r2SCAN+U run on CuBe4AlO6 in P63/mmc finished: crystallographic density Dx = 3.94 g/cc, energy above the convex hull of competing phases = 6 meV/atom
r2SCAN+rVV10 run on NaCaSnON in R3m finished: crystallographic density Dx = 4.37 g/cc, energy above the convex hull of competing phases = 59 meV/atom, E_coh = 4.28 eV per atom
r2SCAN run on rubidium titanium oxide RbTi5O8 in Cm finished: crystallographic density Dx = 4.27 g/cc, energy above the convex hull of competing phases = 58 meV/atom, E_coh = 6.33 eV per atom, electronic density of states at the Fermi level N(EF) = 0.25 per eV per atom
r2SCAN+rVV10 run on potassium chromium phosphide KCrP in P4/nmm, no spin finished: crystallographic density Dx = 2.76 g/cc, E_coh = 3.05 eV per atom, electronic density of states at the Fermi level N(EF) = 0.552 per eV per atom
r2SCAN run on CaFeO4 in I41/amd finished: crystallographic density Dx = 3.27 g/cc, energy above the convex hull of competing phases = 77 meV/atom, E_coh = 4.84 eV per atom
PBEsol run on Hf3TeSe in I4mm finished: crystallographic density Dx = 11.28 g/cc, energy above the convex hull of competing phases = 28 meV/atom, electronic density of states at the Fermi level N(EF) = 0.42 per eV per atom
r2SCAN run on Rb2MgMn2ZnAs4 in C222 finished: crystallographic density Dx = 4.34 g/cc, energy above the convex hull of competing phases = 30 meV/atom, E_coh = 2.86 eV per atom, electronic density of states at the Fermi level N(EF) = 0.32 per eV per atom
r2SCAN run on Zr3Ir intermetallic in P4/mmm finished: crystallographic density Dx = 9.52 g/cc, energy above the convex hull of competing phases = 105 meV/atom, E_coh = 6.52 eV per atom, electronic density of states at the Fermi level N(EF) = 0.93 per eV per atom